DFT results

Q: What does r²SCAN give for the (0 1 0) orthorhombic Al₉Cu₅Fe₁₅ surface in Cmmm, no. 65 (slab: large)?
A: The H adsorption energy (r2SCAN) is -0.20 eV, the S adsorption energy (r2SCAN) is -2.01 eV and the r2SCAN adsorption energy of H relative to that of S is 1.82 eV.

Q: What does r²SCAN give for orthorhombic Ga₂Ir₂Si in Pbcn, no. 60?
A: The calculated band gap is 0.00 eV.

Q: What does r²SCAN give for BaTa10Ru8 in P4/mmm?
A: The V/N is 18.7 Å³ per atom.

Q: What does PBE0 give for orthorhombic Y₂Ca₂O₅ in Cmcm, no. 63?
A: The magnetic moment is 0.00 Bohr magnetons per atom.